First-principles data

| Formula | Space group | System | Functional | Electron effective mass [m0] |
|---|---|---|---|---|
| Zr2N2S | P-3m1 | -1% biaxial strain in the (0001) plane | WC | 0.41 |
| B1 barium sulfide | - | - | GLLB-SC | 0.46 |